Calculated properties

orthorhombic hafnium oxide (HfO2) [Pca21, orthorhombic], Ce-on-Hf substitution (CeHf) | r2SCAN with HSE06 band edges (remark: not checked against measurements) | zero phonon line (hole capture at charge -1) 3.69 eV | relaxation energy (hole capture at charge -1) 0.90 eV | mean phonon energy (hole capture at charge -1) 70 meV | lower bound on the Huang Rhys factor (hole capture at charge -1) 12.9 | classical barrier to nonradiative capture (hole capture at charge -1) 2.15 eV | emission width at 300 K (hole capture at charge -1) 0.63 eV
addition channel of the gas-phase VOCl3 + H2 reaction leading to VH(OH)Cl3 | r2SCAN-D4//ωB97X-D3(BJ) (remark: not checked against measurements) | activation enthalpy at 298 K (from separated reactants, singlet path) 184.5 kJ/mol
isolated neutral Ni–Ga atom pair, most stable electronic state found, plus sign indicates excess positive charge on the Ga side | scalar-relativistic r2SCAN | dipole moment (1.2 Å apart) 0.80 D | dipole moment (1.3 Å apart) 0.65 D | dipole moment (1.4 Å apart) 0.45 D | dipole moment (1.5 Å apart) 0.24 D | dipole moment (1.6 Å apart) 0.03 D | dipole moment (1.8 Å apart) -0.33 D
reaction RhCp(CO)* → Rh(Cp)* + CO* on Al/Rh-terminated RhAl(110) | rev-vdW-DF2 | Rh-C distance in the transition state (breaking bond) 2.92 Å | magnitude of the transition state's imaginary frequency (rigid slab) 143 cm-1 | net Bader charge on the adsorbate in the transition state -1.07 e | zero-point correction to the forward barrier -0.03 eV
Ir(111) with a quarter monolayer of O adsorbed at fcc hollows in a (2×2) pattern, C atom (bonded to 2 H and 2 C; 2.5 Å above the adsorbate-free surface's top heavy atom) of intact adsorbed Ru(EtCp)2, coverage = 0.98/nm2 | r2SCAN ΔSCF on r2SCAN+rVV10 geometries (remark: not checked against measurements; partly dissociated, with a bond stretched by over 18%) | initial-state part of the C 1s shift (relative to C bonded to 2 H and 2 C in gaseous Ru(EtCp)2, after adding the adsorbate-free surface's work function) 1.48 eV
Si dangling bond with two Ge back bonds and one Si back bond near the interface between a HfO2/SiO2 stack and Si0.75Ge0.25(001) strained to the Si lattice constant, 0.6 Å into the Si0.75Ge0.25 from interface 4, the lower (001) face of Si0.75Ge0.25 against SiO2, total charge 0, reaction: Si-H + NH3 → Si-NH2 + H2 | r2SCAN (remark: one path at one site in one model; the bonds that change differ from those named; an end point may not be fully relaxed; the path dips below its end; not checked against measurements) | energy of the final state relative to the neutral passivated site alone and NH3 in the gas 0.69 eV
InGaZnO4 with an amorphous structure, O atom (bonded to 3 Ga and 1 Zn; 2.54 Å from the defect) at interstitial H (charge +1; as a hydroxyl; nearest metals Ga at 2.4 Å, In at 2.6 Å, Ga at 2.8 Å, Ga at 2.9 Å and Zn at 3.0 Å) | r2SCAN (remark: not checked against measurements; a learned potential made the glass; includes a lasting rearrangement of the glass; without the cell's charged background, about 0.2 eV higher per unit of positive charge; with the core hole its sign may differ) | initial-state O 1s binding-energy shift (relative to its element's mean in the defect-free film) 0.25 eV | initial-state O 1s binding-energy shift (relative to the same atom without the defect) -0.10 eV
(110)-cut slab of B1-GaN (Fm-3m) with 7 cationic layers and vacuum on both sides, before adsorption | r2SCAN+rVV10 (remark: not checked against measurements; unsure, as the film's gap is nearly or fully closed in r2SCAN+rVV10; it may have no barrier to the lower form; only metastable) | surface energy (mean of both faces) 2.39 J/m² | energy relative to the bulk wurtzite (P63mc) phase 1404.6 meV per cation | energy above the lowest structure found for this film 249 meV per cation | magnitude of the difference between its faces' vacuum levels 0.00 eV
Si(111) with a full top-site Cl termination (one Cl per top Si atom) after adsorbing 3.5 Cl per nm², surface area of 1.15 nm² per cell | r2SCAN+rVV10 (remark: a rebuilt layer, which a real surface needn't reach; from a provisional projection) | mean ICOHP of the intact back bonds to Si before the modification (surface Si bonded to 1 Cl of the added atoms) -5.52 eV | mean ICOHP of the intact back bonds to Si after the modification (surface Si bonded to 1 Cl of the added atoms) -5.67 eV
Ru(0001), with a full layer of H in fcc hollows, surface Ru atom (bonded to 2 H and 9 Ru, and to O of the adsorbate; 0.1 Å above the adsorbate-free surface's top heavy atom; one of 3 alike) beside reacted O3 (split into H2O2 (with H2 from the slab, on Ru) and O (on Ru)), coverage 0.99 per nm² | r2SCAN ΔSCF on r2SCAN+rVV10 geometries (remark: other products may be lower) | core-level Ru 3d5/2 binding energy (from the Fermi level, calibrated to one measured line) 280.03 eV | core-level Ru 3d5/2 binding-energy shift (relative to the substrate's own line) 0.03 eV | initial-state part of the Ru 3d5/2 shift (relative to the substrate's own line) 0.08 eV | final-state (screening) part of the Ru 3d5/2 shift (relative to the substrate's own line) -0.05 eV
zincite (zinc oxide), Pd-on-Zn substitution (PdZn), spin magnetic moments of 3 and 2 μB in charge states +1 and 0, respectively | DD-r2SCAN + one-dimensional multiphonon theory with HSE06 coupling (remark: such values missed their lab check badly, and real capture can be far faster) | direct multiphonon capture cross-section at 300 K (hole capture at charge 0) 7.4e-17 cm²
gaseous ReF5, name: rhenium pentafluoride | ωB97M-V//ωB97X-D3(BJ) | change in the cation's energy on relaxing from the neutral's geometry -0.49 eV | change in the anion's energy on relaxing from the neutral's geometry -1.44 eV
Si-O bond breaking by H2O, with assistance from H3PO4, in the water-solvated Si(OH)3-OSi(OH)F2 cluster model of SiO2, 3 extra explicit H2O, [etchant] = 1 M, associative pathway | ωB97M-V/SMD//B3LYP-D4 (remark: this method missed its lab check; the change with temperature is unreliable) | Gibbs energy barrier at 80 °C (largest rise from the reactants or any minimum reached first) 88.1 kJ/mol | log10 of the Eyring rate per bond in s⁻¹ (80 °C, 1 mol/L of etchant) -0.2 | Gibbs energy barrier at 160 °C (largest rise from the reactants or any minimum reached first) 108.0 kJ/mol | log10 of the Eyring rate per bond in s⁻¹ (160 °C, 1 mol/L of etchant) -0.1
β-silicon nitride, Au interstitial (Au_i), charge -2, spin 1/2, about Cs symmetry, nucleus: Si with 4 N at 1.68 to 1.74 Å, 5.54 Å from the atom with the most spin | r2SCAN on HSE06 geometries (remark: this charge is never the stable one; the isotropic part lacks core polarization) | isotropic ²⁹Si hyperfine coupling a -22.1 MHz | axial ²⁹Si hyperfine coupling b (A∥ = a + 2b) -1.12 MHz
clean Ge(001)-2×1, reaction GeH4(g) → GeH3* + H* (dissociative adsorption; GeH3 goes to the Sn atom and H to the Ge atom) at neighbouring atoms of two dimers in one row (bare Ge and bare Sn), 2.56 nm² cell | RPBE//r2SCAN+rVV10 (remark: not checked against measurements) | adsorption energy before reaction (negative if bound) 0.20 eV | reaction energy (from the separated reactants to the product) -0.50 eV
perovskite SrTiO3 with 4 Ca for Sr in 8 formula units, one quasi-random cell, stress-free, space group Pmm2, pseudocubic axes a ≤ b ≤ c, single domain at 0 K and fixed strain | LDA (remark: the same calculation in r2SCAN+rVV10 missed its lab check; the perovskite cell's tilts and polarity may come from its cation order; a very soft mode makes the permittivity uncertain along one axis; the cell is polar, so this may be a frozen ferroelectric's response; omits the quantum motion that keeps real SrTiO3 non-polar) | mean static permittivity 163 | static permittivity along a 106 | static permittivity along b 341 | static permittivity along c 42.2